DFT results

Task: estimate the r2SCAN+rVV10 result for the (10-11) surface of MgZn2As2 (P-3m1).
Answer: ionization potential 4.27 eV

Task: estimate the r²SCAN result for a cubic Sr₂Ta₂O₇(211) slab (#227).
Answer: ionization potential 5.20 eV

Q: What does r²SCAN give for a tetragonal CdAl₃Sb₄(100) slab (#121)?
A: The ionization potential is 5.07 eV.

Q: What does r2SCAN+rVV10 give for a monoclinic As₄S₅(10-1) slab (#11)?
A: The ionization potential is 6.20 eV.

Q: What does r²SCAN give for a trigonal Rb₃ReO₅(11-20) slab (#147)?
A: The ionization potential is 4.14 eV.

Task: estimate the r²SCAN result for an orthorhombic MgCo₂O₄(100) slab (#62) (nonmagnetic calculation).
Answer: ionization potential 4.50 eV

Task: estimate the r2SCAN+D4 result for a tetragonal scheelite BiVO₄(001) slab.
Answer: ionization potential 7.47 eV

Q: What does r²SCAN give for a rhombohedral PbHfO₃(0001) slab (#148)?
A: The ionization potential is 5.03 eV.

Task: estimate the r2SCAN+rVV10 result for a tetragonal NaAsN₂(110) slab (#122).
Answer: ionization potential 5.63 eV

Q: What does r2SCAN+rVV10 give for a monoclinic ordered Ge₀.₅Si₀.₅F₃(10-1) slab (#15)?
A: The ionization potential is 9.35 eV.

Q: What does r2SCAN+rVV10 give for a rhombohedral Zr₃W₃Sb₄Te₁₀(11-20) slab (#160)?
A: The ionization potential is 4.61 eV.

Q: What does r²SCAN give for a rhombohedral Ca₃Mg₂O₂N₂(0001) slab (#166)?
A: The ionization potential is 3.23 eV.